Computed values

In diffusing along the (101̄2)[12̄10] STGB of hcp Ru was studied in r2SCAN meta-GGA (remark: this method missed its lab check), where its segregation energy from its most stable site in bulk Ru (negative if bound) equals -0.67 eV.